Calculated properties

intermetallic Ti3Ru4Cu [Pmmm] was studied in DFT (PBEsol), where its enthalpy of formation equals -0.47 eV atom⁻¹.

titanium gallium boride (Ti3GaB) [Pm-3m] was studied in PET-OMat-S (machine-learned potential), where its isotropic shear modulus μ (Hill approximation) equals 91.13 GPa, its aggregate Young's modulus Y (VRH) equals 221.0 GPa, its elastic modulus C11 equals 293.3 GPa, its elastic modulus C12 equals 45.53 GPa, its elastic modulus C44 equals 74.07 GPa and its VRH Poisson's ratio equals 0.212.

RuCuAl2 [R3m] was studied in r2SCAN meta-GGA, where its density ρ equals 6.591 g cm⁻³, its average nearest-neighbor distance equals 2.548 Å, its cell parameter a equals 2.825 Å, its c-axis lattice parameter equals 23.90 Å and its average nearest-neighbor distance at the 12-coordinate Ru site equals 2.681 Å.

Within DFT (PBEsol), Al4NP3 [P3m1] is found to have a compression modulus of 98 GPa.

ordered In0.6Ga0.4Bi [R3m] was studied in DFT (PBEsol), where its enthalpy of formation equals 0.07 eV atom⁻¹.

Within r2SCAN meta-GGA, barium strontium magnesium arsenide (Ba3SrMg2As4) [Cm] is found to have a mean atomic volume of 31.7 Å³ per atom.

niobium trialuminide [Pm-3m] was studied in r2SCAN meta-GGA, where its mean atomic volume equals 15.7 Å³ per atom.

Within HISS, ordered Cd0.5Hg0.5S [R3m] is found to have a mean atomic volume of 25.2 Å³ per atom.